Simulation summary

AlFeCrHf (space group F-43m, cubic); PBEsol+DMFT; largest lasting moment of a d shell in the paramagnet: 2.836 μB; largest instantaneous moment of a d shell: 3.194 μB
GaMnTiC (space group P-6m2, hexagonal), nitrogen replacing carbon, 1 of 8 replaced; PBEsol+DMFT; largest lasting moment of a d shell in the paramagnet: 2.196 μB; largest instantaneous moment of a d shell: 2.813 μB
VTaSi (space group P4/nmm, tetragonal); PBEsol+DMFT; largest lasting moment of a d shell in the paramagnet: 0.142 μB; largest instantaneous moment of a d shell: 1.792 μB; mass enhancement of the quasiparticles: 1.121
Ti$_{2}$CAs (space group P6$_{3}$/mmc, hexagonal), aluminum replacing arsenic, dopant: Al, 12.5%; PBEsol+DMFT; largest lasting moment of a d shell in the paramagnet: 0.088 μB; largest instantaneous moment of a d shell: 1.568 μB
Ni$_{3}$Pt$_{2}$Co(11-20) (space group P3m1, trigonal), t$_{film}$ = 3.9 Å; PBEsol+DMFT; largest lasting moment of a d shell in the paramagnet: 1.720 μB; largest instantaneous moment of a d shell: 1.942 μB; mass enhancement of the quasiparticles: 3.683
RuCu8 (space group I4/mmm); PBEsol+DMFT; largest lasting moment of a d shell in the paramagnet: 0.418 μB; largest instantaneous moment of a d shell: 1.489 μB; mass enhancement of the quasiparticles: 1.212
SnNi$_{6}$Cr (space group P4/mmm, tetragonal), manganese replacing chromium, 1 of 4 replaced; PBEsol+DMFT; largest lasting moment of a d shell in the paramagnet: 3.563 μB; largest instantaneous moment of a d shell: 3.715 μB
Ru$_{4}$Y$_{2}$BCP$_{2}$ (space group C2/m, monoclinic); PBEsol+DMFT; largest lasting moment of a d shell in the paramagnet: 0.076 μB; largest instantaneous moment of a d shell: 1.501 μB; mass enhancement of the quasiparticles: 1.097
Mn$_{2}$AsSb(11-20) (space group P-6m2, hexagonal), t$_{film}$ = 3.7 Å; PBEsol+DMFT; largest lasting moment of a d shell in the paramagnet: 3.523 μB; largest instantaneous moment of a d shell: 3.694 μB
Mn3Pt (space group Pm-3m); PBEsol+DMFT; largest lasting moment of a d shell in the paramagnet: 1.361 μB; largest instantaneous moment of a d shell: 2.450 μB
Mo$_{2}$WZrS$_{8}$ (space group P-6m2, hexagonal), chromium replacing molybdenum, 1 of 6 replaced; PBEsol+DMFT; largest lasting moment of a d shell in the paramagnet: 0.128 μB; largest instantaneous moment of a d shell: 1.951 μB
Fe$_{8}$TaZrHf$_{2}$ (space group P3m1, trigonal); PBEsol+DMFT; largest lasting moment of a d shell in the paramagnet: 0.927 μB; largest instantaneous moment of a d shell: 2.034 μB
Cs2NaVI6 (space group P-3m1); PBEsol+DMFT; largest lasting moment of a d shell in the paramagnet: 2.181 μB; largest instantaneous moment of a d shell: 2.434 μB
Mn$_{3}$NbTi$_{2}$ (space group P4/mmm, tetragonal), neutral niobium vacancy, supercell size: 24 atoms; PBEsol+DMFT; largest lasting moment of a d shell in the paramagnet: 1.263 μB; largest instantaneous moment of a d shell: 2.346 μB
betaII-dilithium manganese silicate; PBEsol+DMFT; largest lasting moment of a d shell in the paramagnet: 4.838 μB; largest instantaneous moment of a d shell: 4.854 μB
TaTi$_{2}$ZrN$_{4}$ (space group P2/m, monoclinic); PBEsol+DMFT; largest lasting moment of a d shell in the paramagnet: 0.117 μB; largest instantaneous moment of a d shell: 1.444 μB
Zr$_{2}$Br$_{5}$Cl (space group Amm2, orthorhombic), niobium replacing zirconium, 1 of 8 replaced; PBEsol+DMFT; largest lasting moment of a d shell in the paramagnet: 1.951 μB; largest instantaneous moment of a d shell: 2.335 μB
Ti2Ta2Co (space group I4/mmm); PBEsol+DMFT; largest lasting moment of a d shell in the paramagnet: 0.273 μB; largest instantaneous moment of a d shell: 1.626 μB
spinel V$_{2}$MgO$_{4}$ (space group Fd-3m, cubic); PBEsol+DMFT (remark: not the ground state); largest lasting moment of a d shell in the paramagnet: 1.921 μB; largest instantaneous moment of a d shell: 2.137 μB
PbCr$_{2}$Tl$_{2}$O$_{8}$ (space group R-3m, rhombohedral), neutral oxygen vacancy (site 1 of 2), supercell size: 26 atoms; PBEsol+DMFT; largest lasting moment of a d shell in the paramagnet: 1.996 μB; largest instantaneous moment of a d shell: 2.402 μB
Co$_{2}$BaS$_{3}$ (space group Cmcm, orthorhombic), arsenic replacing sulfur (4-fold site), 1 of 12 replaced; PBEsol+DMFT (remark: doubtful: the result may owe much to the strain of another method's geometry); largest lasting moment of a d shell in the paramagnet: 0.680 μB; largest instantaneous moment of a d shell: 1.596 μB
Hf3TaRh2 (space group P4/mmm), (110) surface, 4.6 Å film; PBEsol+DMFT; largest lasting moment of a d shell in the paramagnet: 0.041 μB; largest instantaneous moment of a d shell: 1.235 μB; mass enhancement of the quasiparticles: 1.013
AuPdZr$_{4}$ (space group P4/mmm, tetragonal), neutral gold antisite on the zirconium site (14-fold site), supercell size: 24 atoms; PBEsol+DMFT; largest lasting moment of a d shell in the paramagnet: 0.026 μB; largest instantaneous moment of a d shell: 0.790 μB
CoCuIn2 (space group P4/mmm), Zn substituting for Cu, 1 in 8; PBEsol+DMFT; largest lasting moment of a d shell in the paramagnet: 0.502 μB; largest instantaneous moment of a d shell: 1.418 μB
Al$_{4}$CoIr$_{5}$, thin film exposing the (110) face, ~8 Å thick; PBEsol+DMFT; largest lasting moment of a d shell in the paramagnet: 1.685 μB; largest instantaneous moment of a d shell: 1.938 μB
Cu$_{3}$Rh(100) (space group I4/mmm, tetragonal), t$_{film}$ = 5.5 Å; PBEsol+DMFT; largest lasting moment of a d shell in the paramagnet: 0.362 μB; largest instantaneous moment of a d shell: 1.151 μB; mass enhancement of the quasiparticles: 1.339
Ni$_{2}$Zr$_{2}$Sb, thin film exposing the (100) face, ≈10-Å-thick layer, indices in the ordered crystal's lattice basis; PBEsol+DMFT; largest lasting moment of a d shell in the paramagnet: 0.061 μB; largest instantaneous moment of a d shell: 1.029 μB; mass enhancement of the quasiparticles: 1.101
NiCo(10-11) (space group R-3m, rhombohedral), t$_{film}$ = 8.5 Å; PBEsol+DMFT; largest lasting moment of a d shell in the paramagnet: 1.212 μB; largest instantaneous moment of a d shell: 1.748 μB; mass enhancement of the quasiparticles: 2.755
In$_{2}$FeO$_{4}$ (space group I4$_{1}$/amd, tetragonal), antimony replacing iron, 1 of 4 replaced; PBEsol+DMFT; largest lasting moment of a d shell in the paramagnet: 3.860 μB; largest instantaneous moment of a d shell: 3.880 μB
InCu$_{2}$Mn(110) (space group Fm-3m, cubic), t$_{film}$ = 8.6 Å; PBEsol+DMFT; largest lasting moment of a d shell in the paramagnet: 3.913 μB; largest instantaneous moment of a d shell: 3.979 μB
Nb$_{3}$TaBaO$_{6}$ (space group I4/mmm, tetragonal); PBEsol+DMFT; largest lasting moment of a d shell in the paramagnet: 0.162 μB; largest instantaneous moment of a d shell: 1.542 μB; mass enhancement of the quasiparticles: 1.099
Zn$_{3}$Rh$_{2}$Ca$_{4}$ (space group C2/m, monoclinic); PBEsol+DMFT; largest lasting moment of a d shell in the paramagnet: 0.021 μB; largest instantaneous moment of a d shell: 0.915 μB; mass enhancement of the quasiparticles: 1.015